{"formula": "orthorhombic B4HfSc", "sg": "Pmma", "case": "(1 1 1)-oriented surface", "xc": "r2SCAN", "surface energy [J/m^2]": 3.0}
{"formula": "KInSb4", "sg": "Pnma", "xc": "r2SCAN, on the structure from HSEsol", "high-frequency dielectric constant calculated with r2SCAN": 11.19}
{"formula": "Sb2TeO8", "sg": "P21/c", "xc": "r2SCAN+rVV10", "shear elastic modulus [GPa]": 98, "modulus of elasticity [GPa]": 239}
{"formula": "monoclinic BaLi3N4NbSr", "sg": "Cc", "xc": "HSE06", "net spin moment [μB/atom]": 0.0}
{"formula": "BaAuO2", "sg": "P4/mmm", "xc": "r2SCAN, from the optical spectrum", "plasma frequency of the conduction electrons [eV]": 4.94}
{"formula": "ScZr2C3", "sg": "C2/m", "xc": "r2SCAN", "shear elastic modulus [GPa]": 67, "modulus of elasticity [GPa]": 174}
{"formula": "tetragonal BeMgTe2", "sg": "I-42d", "case": "temperature: 300", "xc": "Boltzmann equation in r2SCAN+rVV10", "average lattice thermal conductivity at 300 K from the Boltzmann transport equation with r2SCAN [W/mK]": 15.37, "lattice thermal conductivity along the least conductive direction at 300 K (dispersion-corrected r2SCAN) [W/mK]": 14.1, "max-to-min anisotropy ratio of the phonon thermal conductivity at 300 K from r²SCAN BTE calculations": 1.13, "mean relative phonon linewidth at 300 K (BTE, r2SCAN) [%]": 0.49, "off-diagonal share of the lattice thermal conductivity at 300 K from r2SCAN Boltzmann transport [%]": 0.71}
{"formula": "HfVP", "sg": "Pnma", "case": "spin-orbit: if heavy", "xc": "the Boltzmann equation for a metal (on r2SCAN's electron-phonon coupling, with PBEsol's spin-orbit correction)", "ρph(300 K) [μΩ·cm]": 43.96, "ρph(300 K) along the best-conducting direction (r2SCAN, SOC-corrected where applicable) [μΩ·cm]": 40.06, "ρ_max/ρ_min over directions (r2SCAN, SOC-corrected where applicable)": 1.34, "electron λ_mfp(300 K) [nm]": 6.1, "Drude relaxation time at 300 K (r2SCAN, with any spin-orbit correction) [fs]": 16.4, "electrical resistivity of a square nanowire 8 nm wide at 300 K (r2SCAN, with any SOC correction) [μΩ·cm]": 67.1}